First-principles data

aqueous cleavage of the Ge-O bond of Ge(GeH3)3-OH (a cluster model of germanium) by HF2⁻, 3 additional explicit water molecules, 1 M etchant, associative mechanism | ωB97M-V/C-PCM//B3LYP-D4 (remark: this method missed its lab check; no saddle was found, so a constrained structure stands in for it) | relative Gibbs energy of TS3 (Ge-O scission, 25 °C, separated reactants = 0) 25.9 kJ/mol
Mo in place of one Ti atom 3.8 Å below the Si/Ti-terminated Ti5Si3(0001) surface | rev-vdW-DF2 | perpendicular height of molybdenum measured from the outermost atoms of the clean surface -3.84 angstrom | distance of Mo from the ideal lattice position 0.01 angstrom | d_min(Mo–Ti) 2.54 angstrom | d_min(Mo–Si) 2.59 angstrom | Bader charge on Mo -0.10 e | maximum host-atom displacement 0.05 angstrom
α-dibismuth tritelluride, Ag interstitial defect, under the most favourable growth conditions for the dopant, Δμ_Ag = 0 eV relative to the elemental phase | r2SCAN+rVV10 with HSE06 band edges (remark: a lower state may be missing; not checked against measurements) | formation energy at the VBM for charge state +1 -0.11 eV | defect formation energy with EF halfway between the VBM and CBM 0.31 eV
diantimony tritelluride (Sb2Te3) [R-3m, No. 166], tetradymite structure, (0001)[1-100] shear, other stresses relaxed | r2SCAN+rVV10 (remark: not checked against measurements) | engineering shear strain at peak shear stress 5.2 %
shorted metal-ferroelectric-metal structure of Pca2_1 Hf0.5Zr0.5O2(001) with V(111) as top and bottom electrodes, 8 cation planes thick, ordered alloy, bcc V strained to fit the film, abrupt single-domain model, polarization counted from cubic fluorite, at the interface that the polarization points toward | r2SCAN+rVV10 (remark: not checked against measurements; an electrode reconstructed; the film reconstructed here) | areal number density of film O to electrode V contacts 16.4 per nm² | shortest distance from a film oxygen atom to an electrode vanadium atom 1.90 angstrom | average O(film)–V(electrode) contact distance 2.03 angstrom | areal number density of film Hf to electrode V contacts 21.5 per nm² | shortest distance from a film hafnium atom to an electrode vanadium atom 2.69 angstrom | average Hf(film)–V(electrode) contact distance 3.33 angstrom
reaction iPr-dad* + O* → CH3CH(CH3)NCHCHNC(CH3)CH3* + OH* on Ni(111), iPr-dad: 1,4-diisopropyl-1,4-diazabutadiene | optB88-vdW//rev-vdW-DF2 (remark: the same calculation in rev-vdW-DF2 missed its lab check) | activation barrier with respect to the separately adsorbed reactants 1.06 eV
amorphous In-Ga-Zn-O (In:Ga:Zn = 2:3:1), O atom (neighbours Ga at 1.93 Å (which has 5 O), Zn at 1.98 Å (4 O), In at 2.14 Å (6 O); 3.54 Å from the defect) at an O vacancy with one H 2.0 Å away (charge -1; as H on metal; the missing O was bonded to 1 In and 2 Ga; the metals nearest to the vacant site are In at 1.5 Å, Ga at 2.0 Å, Ga at 2.6 Å, Zn at 3.3 Å and Ga at 3.4 Å) | HSE06 ΔSCF on r2SCAN geometries (remark: not checked against measurements; a learned potential made the glass; it may ionize in a larger cell; metals trap two of the electrons, and in HSE06 such forms are almost never as stable as charge +1; without the cell's charged background, about 0.2 eV higher per unit of positive charge) | O 1s core-level binding energy shift relative to the O average in the defect-free film -0.25 eV
amorphous InGaZnO4, reaction Ga-O + NH3 → Ga-NH2 + H-O of one molecule with one Ga-O bond, at one 2 Å bond picked for a low transition state, with the attacked Ga bonded to 5 O, and the leaving O to 2 Ga and 2 In at angles of 93°, 100° and 121° to the bond | transition-state theory on r2SCAN+rVV10 (remark: not checked against measurements; a learned potential made the glass; other bonds change too; the search is unsure in glasses with a metal; rough, as the saddle's unstable mode wasn't resolved; the attacked bond doesn't fully break; no tunnelling or back reaction) | reaction rate per bond at 400 °C in equilibrium with a gas reservoir at 1 bar (log10 of the value in s⁻¹) 2.1 | reaction rate per bond at 900 °C in equilibrium with a gas reservoir at 1 bar (log10 of the value in s⁻¹) 3.3
wurtzite aluminium nitride [P63mc, No. 186], Tc substituting for Al, total magnetization (μB): 2 for q = +2, 1 for q = +1 | HSE06 (remark: such energies were too low in their lab check) | Eem^vert (e⁻ capture, initial q = +2) 3.04 eV | vertical photoionization energy for electron emission from charge state +1 4.44 eV | vertical transition energy for radiative hole capture, initial charge state +1 1.16 eV | Franck-Condon photoionization energy for hole release from charge +2 2.55 eV
bare monoclinic HfO2(-111), band of the antisymmetric Mo-F stretch of F bonded to Mo (one mode per cell) at the reacting site after the step MoF6 → MoF5* + F*, 1.3 nm² cell | PBEsol (remark: such values missed their lab check in r2SCAN+rVV10; other bonds also changed, which the equation doesn't show; the product may have lower forms) | harm. freq. 624 1/cm
zinc-blende cadmium(II) telluride, P substituting for Te | DD-RSH-CAM (remark: spin-orbit coupling matters here, and is left out; may be too deep; a charge may not be stable; a less sure level; this method missed its lab check) | E(0/1+) - E_VBM 0.06 eV | E_CBM - E(0/1+) 1.90 eV
free-standing (111) slab of polar orthorhombic (Pca21) Hf0.5Zr0.5O2 with 6 cation layers, polar axis c, Hf and Zr in alternate planes, with 1 × (OH⁻ added on the positive face and H⁺ added on the negative face), doped with 2 N for O and 1 O vacancy per 45 Å² cell, dopants in the outermost cation layer at the polarization's positive face | r2SCAN+rVV10 (remark: not checked against measurements; includes a lasting rearrangement of the host) | mean change on doping in the bond vectors of cation layer 1, counted from the polarization's positive face 0.39 angstrom | mean change on doping in the bond vectors of cation layer 2, counted from the polarization's positive face 0.07 angstrom | mean change on doping in the bond vectors of cation layer 3, counted from the polarization's positive face 0.01 angstrom | mean change on doping in the bond vectors of cation layer 4, counted from the polarization's positive face 0.00 angstrom | mean change on doping in the bond vectors of cation layer 5, counted from the polarization's positive face 0.00 angstrom | mean change on doping in the bond vectors of cation layer 6, counted from the polarization's positive face 0.00 angstrom
zinc-blende aluminium arsenide, Ti substituting for Al, total magnetization (μB): 1 for q = 0, 2 for q = -1 | DD-r2SCAN (remark: such values missed their lab check) | E_rel (q = 0, from the q = -1 geometry) 0.14 eV | Huang–Rhys factor in charge state 0, starting from the geometry of charge state -1 5.1 | effective vibrational energy ħΩ of the charge 0 state along the 0/-1 configuration coordinate 25 meV | E_rel (q = -1, from the q = 0 geometry) 0.14 eV | Huang–Rhys factor in charge state -1, starting from the geometry of charge state 0 5.0 | effective vibrational energy ħΩ of the charge -1 state along the 0/-1 configuration coordinate 25 meV
alpha-cristobalite SiO2 (101) surface carrying 4.9 × 10¹⁴ single silanols/cm², band of the symmetric Si-O stretch of O bonded to two Si (mixed with the symmetric Si-O stretch of O bonded to C and Si; skeletal bend at Si bonded to four O; one mode per cell) at the reacting site after the step O-H* + Si(nPr)(OMe)3 → O-Si(OMe)3* + C3H8, in-plane cell area of 1.6 nm² | rev-vdW-DF2 (remark: not checked against measurements; the product may have lower forms) | IR intensity per cell with the field normal to the surface 3.5 km/mol
a bilayer of GaSe-type Ga2SSe (Se-Ga-Ga-S from the bottom) on GaSe-type Ga2SSe (S-Ga-Ga-Se from the bottom) sliding from AbbA BccB to AbbA CaaC stacking, sites lettered from the bottom, anions in capitals | rev-vdW-DF2 (remark: not checked against measurements; sensitive to the choice of valence shells) | shear domain-wall energy per unit length in the FK model 0.644 eV/nm | γDW (tensile, Frenkel-Kontorova) 1.035 eV/nm | tensile domain-wall width w from the Frenkel-Kontorova (FK) model 7.16 nm
tantalum heminitride (Ta2N) [P-31m, No. 162], Y substituting for Ta | optB86b-vdW on r2SCAN geometries (remark: not checked against measurements) | Y impurity formation energy, referenced to bulk Y and bulk Ta 0.40 eV